DFT results

- GaN, substitutional Rh impurity at the Ga site (Rh_{Ga}), charge +1, spin 1/2, about C1 symmetry, nucleus: Ga with 4 N at 1.93 to 1.99 Å, 3.24 Å from the atom with the most spin: HSE ⁶⁹Ga nuclear quadrupole coupling eQV_zz/h 14.3 MHz, asymmetry of the EFG tensor 0.17, site spin magnetisation (Voronoi-cell integration) 0.005 electrons, local s-channel spin population (PAW-sphere projection) 0.002 electrons, atomic p spin population ρp (PAW sphere) 0.002 electrons, integrated d spin density inside the atomic PAW sphere 0.001 electrons
- monoclinic Ga₂O₃, substitutional K impurity at the Ga site (K_{Ga}), charge +2, spin 2, on the Ga site with 4 O at a mean 1.84 Å, about C1 symmetry, nucleus: Ga with 6 O at 1.87 to 2.10 Å, 5.03 Å from the atom with the most spin: r2SCAN on HSE06 geometries (remark: a lower, rearranged state exists; the ground state is unsure) ⁶⁹Ga nuclear quadrupole coupling eQV_zz/h -24.8 MHz, site spin magnetisation (Voronoi-cell integration) -0.010 electrons